Simulation summary

- ScGe [Cmcm]: DFT (PBEsol) G-modulus 64 GPa, Young's modulus (Y) 157 GPa
- Zr4Cu3(001) surface [I4/mmm]: DFT (r2SCAN) (remark: on the Zr side of (001), next to Zr) r2SCAN energy of H2O fragments coadsorbed on neighboring sites -3.37 eV
- La2Ga6Al [P-3m1], point defect C_i: DFT (r2SCAN) interstitial carbon binding energy -2.03 eV, volume occupied by a single inserted C atom 8.7 Å³, C-induced change in net cell magnetic moment (one atom added) 0.00 μ_B
- Ba3HfTa4O15 [Pc]: r2SCAN+rVV10 formation energy -3.41 eV per atom